{"compound": "CsTlPb", "space_group": "Cm", "method": "PBEsol, from the Fermi surface", "directionally averaged Drude plasma energy [eV]": 2.93}
{"compound": "orthorhombic Zr₃Co₃Al", "space_group": "Cmcm", "method": "linear response in r²SCAN", "electron-phonon coupling constant λ": 0.46}
{"compound": "HfMo2", "space_group": "Fd-3m", "method": "r²SCAN", "magnetization M [Bohr magnetons per atom]": 0.00}
{"compound": "tetragonal LaNi₂GeSb", "space_group": "P4/nmm", "method": "r²SCAN+rVV10", "calculated band gap [eV]": 0.00}
{"compound": "tetragonal V₅Ge₃(411) slab", "space_group": "I4/mcm", "method": "r²SCAN", "vacuum work function [eV]": 4.27}
{"compound": "monoclinic ZrO2", "space_group": "P21/c", "method": "perturbation theory (r²SCAN)", "ε∞ used in AMSET": 4.9}
{"compound": "monoclinic Ta₂TeSe₂", "space_group": "P2₁/m", "method": "r²SCAN+rVV10", "modulus of rigidity [GPa]": 49, "Young's modulus [GPa]": 123}
{"compound": "CsCl-type CoBe", "method": "r²SCAN", "modulus of rigidity [GPa]": 120, "Young's modulus [GPa]": 302}
{"compound": "monoclinic Cu₂ZnGeTeS₃", "space_group": "Cm", "method": "r²SCAN", "phonon thermal conductivity along the c axis at 300 K from r2SCAN Boltzmann transport calculations [W/m-K]": 6.60}
{"compound": "tetragonal TiVCu", "space_group": "P4/nmm", "method": "r²SCAN", "incompressibility [GPa]": 128}
{"compound": "monoclinic CsCuAu₂S₂", "space_group": "C2/m", "method": "PBEsol, with HSE06's band energies", "acoustic-phonon resistivity share ρac/ρ for electrons (nearest 5%) [%]": 0.00, "τm (electrons) [fs]": 21, "electron mobility μe along the most favorable axis, from full electron–phonon matrix elements [cm²/Vs]": 160, "absolute value of the Seebeck coefficient S at n = 10¹⁸ cm⁻³ (n-type, same model) [uV/K]": 390, "electron density-of-states effective mass (HSE06) [m_0]": 0.43, "n-type weighted mobility μn(md*/m0)^(3/2) [cm²/Vs]": 28}
{"compound": "rhombohedral BaNi₂(AsO₄)₂", "space_group": "R-3", "method": "Boltzmann equation in r²SCAN+U", "remark": "without scattering by spins", "maximum-to-minimum directional phonon thermal conductivity ratio at 300 K from r²SCAN+U": 2.51, "lattice thermal conductivity along the least conductive direction at 300 K (r2SCAN+U) [W/m-K]": 1.85, "κl,avg (300 K, phonon BTE, r2SCAN+U) [W/m-K]": 3.72}